Calculated properties

compound; case; theory; remark; forward barrier from the adsorbed state [eV]; TS energy relative to isolated reactants [eV]; ΔE‡_rev (adsorbed products → TS) [eV]
hydroxylated α-cristobalite SiO2(101) (single silanols, 4.9 OH/nm²); reaction O-H* + SiMe2(OMe)2 → O-SiMe2(OMe)* + MeOH (first ligand exchange), slab area 1.63 nm² per cell; HSE06-D3(BJ)//r²SCAN+rVV10; "r2SCAN+rVV10 missed its lab check on barriers; a higher saddle may lie on the way"; 1.27; 0.27; 1.51